IrSn2 [Fm-3m] by PBEsol (remark: without LO-TO splitting) -> ω_max(Γ) 152 1/cm
Pb2HfTiO6 [Pmm2] by LDA (remark: doubtful) -> effective mass of electrons 1.16 m₀
tin disulfide (SnS2), ultrathin sheet by PBE -> calculated VBM–CBM gap 1.52 eV
scheelite SrWO4 [I41/a] by LDA -> calculated VBM–CBM gap 4.35 eV
Ba2NbO6Sc [P4/mmm] by MACE-MPA-0 (machine-learned potential) -> heat of formation -3.17 eV atom⁻¹
AgRu3 [Cmmm] by MACE-MPA-0 (machine-learned potential) -> G_H 106.9 GPa, isotropic Young's modulus in the Voigt–Reuss–Hill (VRH) scheme 278.6 GPa, Poisson's ratio (Voigt–Reuss–Hill average) 0.303, longitudinal acoustic velocity (polycrystalline average) 5.683 km s⁻¹, isotropic aggregate V_S 3.021 km s⁻¹, Debye temperature derived from elastic moduli 411.5 K
Ag2PbSnTe4 [I-4], +1.6% (001) biaxial strain, out-of-plane dimension fixed by r2SCAN -> calculated VBM–CBM gap 0.19 eV
ScAu2FeO4 [C2/m] by SevenNet-0 (machine-learned potential) -> G_H 32.16 GPa, isotropic Young's modulus in the Voigt–Reuss–Hill (VRH) scheme 89.30 GPa, Poisson's ratio (Voigt–Reuss–Hill average) 0.389, longitudinal acoustic velocity (polycrystalline average) 4.549 km s⁻¹, isotropic aggregate V_S 1.943 km s⁻¹, Debye temperature derived from elastic moduli 273.8 K